Within HSE06, interstitial O near the interface of SiO2 on Si(111) (6.2 Å into the amorphous SiO2 from interface 1, bonded to 2 Si at charge 0, bonded to 2 Si at charge -2) (remark: one site in one model; the defect moves or rebonds away from this site) is found to have a net spin magnetic moment in charge state 0 of 0.00 Bohr magnetons, a shortest interatomic distance from the O atom to a bonded neighbour, Si, charge state 0 of 1.592 Å and a q_IAO(O), charge state 0 of -0.92 e.

Within HSE06, an O vacancy with added N near the interface of monoclinic HfO2(001) on amorphous SiO2 (2.5 Å into the monoclinic HfO2 from interface 1) (remark: one site in one model) is found to have a net spin magnetic moment in charge state +3 of 0.00 Bohr magnetons, a shortest interatomic distance from the N atom to a bonded neighbour, O, charge state +3 of 1.413 Å and a q_IAO(N), charge state +3 of -0.15 e.

Ga on Si's site near the interface of Si3N4 on the polar faces of Al0.25Ga0.75N (2.8 Å into the amorphous Si3N4 from interface 2, the N face, (000-1), of Al0.25Ga0.75N against Si3N4, at a site bonded to 4 N) was studied in HSE06 (remark: one site in one model), where its net spin magnetic moment in charge state -1 equals 0.00 Bohr magnetons, its shortest interatomic distance from the Ga atom to a bonded neighbour, N, charge state -1 equals 1.867 Å and its q_IAO(Ga), charge state -1 equals 0.91 e.

Within HSE06, interstitial H near the interface of HfO2 on In-terminated InP(001) (0.5 Å into the amorphous HfO2 from interface 2, the lower cation-terminated (001) face of InP against HfO2, bonded to 1 H at charge +1, bonded to 1 Hf + 1 In at charge -1) (remark: one site in one model; the defect moves or rebonds away from this site) is found to have a net spin magnetic moment in charge state +1 of 0.00 Bohr magnetons, a nearest-neighbor distance of the H atom, to H, charge state +1 of 0.748 Å and a q_IAO(H), charge state +1 of 0.00 e.